DFT results

PBEsol on r2SCAN geometries run on MoC in P-6m2, dissolved Ir, rich limits from the elemental reference phases or the onset of spontaneous vacancy formation, neglecting secondary compound phases (remark: the same calculation in r2SCAN missed its lab check) finished: Mo-rich equilibrium activation enthalpy of diffusion via V_Mo, with its most stable site as the zero of energy = 9.43 eV, Q (V_Mo mechanism, equilibrium, C-rich, from the most stable site) = 8.98 eV